DFT results

1. O2Si (P6422): r²SCAN E_f -3.05 eV/atom [experiment: O2Si (phase not stated): formation enthalpy = -217.5 kcal/mol (298 K, rotating bomb calorimetry)]
2. CaSb2 (Cmcm), (100) surface, t_film = 11.4 Å: LDA (remark: doubtful: it includes the strain energy of another functional's geometry) E_surf 0.85 J/m²
3. Co3O8Zn2 (P63mc), Mg at the Zn position (Mg_Zn) (4-fold site), substitution level 1/4: r²SCAN substitution energy E_sub -2.50 eV
4. CdMgSe2 (P3m1), (11-20) surface, t_film = 4.3 Å: PET-MAD-S 1.6 (machine-learned potential) E_surf 0.37 J/m²
5. zinc-blende CdTe (F-43m): vdW-DF-cx G_VRH 12.11 GPa, polycrystalline Young's modulus (Hill) 33.07 GPa, elastic modulus C11 50.29 GPa, elastic modulus C12 36.16 GPa, elastic modulus C44 17.38 GPa, ν_VRH 0.365 [experiment: shear modulus = 13.9 GPa (polycrystal), Young's modulus = 37 GPa (zincblende), C11 = 53.5 GPa (300 K), C12 = 36.81 GPa (zincblende, 298 K), C44 = 19.9 GPa (cubic, single crystal), Poisson's ratio = 0.41 (zincblende)]
6. Al5As2P2Sb (Imm2), (010) surface, t_film = 8.1 Å: LAK (remark: doubtful: it includes the strain energy of another functional's geometry) E_surf 0.84 J/m²
7. AsBrCoZn (R3m): LDA cell volume per atom 19.2 Å³/atom
8. SrBi3 (Pm-3m): vdW-DF-cx cell volume per atom 32.1 Å³/atom
9. CSZr2 MAX phase (P63/mmc), N at the S position (N_S), substitution level 1/8: r²SCAN DOS near E_F (about ±0.4 eV) 0.221 states/eV per atom
10. GaSb, (110) surface, t_film = 12.8 Å: LDA calculated minimum direct energy gap 0.686 eV [experiment: bulk GaSb (F-43m): band gap = 0.67 eV (direct)]
11. Co2Fe, thin (0001)-oriented layer, approx. thickness: 12 Å, orientation: {111} (parent cubic basis), substitution: Pt for outermost Co: GGA-PBEsol electron work function 5.17 eV
12. GeSi2 (P3m1), In at the Ge position (In_Ge) (site 2 of 2), substitution level 1/8: r²SCAN calculated maximum gap around the Fermi energy 0.360 eV, calculated energy gap between occupied and unoccupied states 0.000 eV
13. trigonal BaSi2, Sr at the Ba position (Sr_Ba), substitution level 1/9: PET-MAD-S 1.6 (machine-learned potential) substitution energy E_sub 0.18 eV
14. InN2Sc (P4/mmm): GGA-PBEsol cell volume per atom 12.1 Å³/atom
15. MoN (P63/mmc), neutral Mo vacancy defect (Vac_Mo) (site 1 of 2), 32 atoms per supercell: r²SCAN avg. 1NN radial relaxation around the defect (+ outward, − inward) 0.045 Å, greatest distance moved by any host atom 0.192 Å
16. alpha-Sn (Fd-3m), (001) surface, hydrogen-terminated film, 4.9 Å thick: LDA ionization potential 5.48 eV
17. LaNb2O8Sc (I-4): GGA-PBE lattice parameter a 5.246 Å, lattice parameter c 11.15 Å, mass density 5.387 g/cm3, average distance from each atom to its closest neighbor 1.962 Å, average distance from Nb to its 4 nearest neighbors 1.882 Å
18. Mo2SSe3 (P21/m), freestanding sheet, 1L nanosheet: PBE+D3(BJ) average distance from each atom to its closest neighbor 2.465 Å, thickness d from the bottommost to the topmost atom 3.402 Å, lattice parameter a 3.247 Å, b-axis lattice constant 5.620 Å
19. BaPtSb (P-6m2), (11-20) surface, t_film = 11.3 Å: GGA-PBE DOS near E_F (about ±0.2 eV) 0.630 states/eV per atom
20. TiTaCN (R3m), neutral C interstitial, 28-atom cell, from the pure elements: AM05 (remark: doubtful: it includes the strain energy of another functional's geometry) formation enthalpy 4.77 eV
21. Cu3Ni2 (Immm), (001) surface, t_film = 18.6 Å: optB88-vdW (remark: doubtful: it includes the strain energy of another functional's geometry) E_surf 1.78 J/m²
22. S2SnZn (R3m), freestanding sheet, 1L nanosheet: LDA (remark: doubtful) ionization potential 6.22 eV
23. Ti2CN (P4/mmm), (110) surface, 4.3 Å film: PW91 electron work function 3.14 eV
24. hexagonal delafossite CuO2Sc: GGA-PBE calculated bandgap energy 2.20 eV [experiment: CuO2Sc (phase not stated): optical gap = 3.3 eV]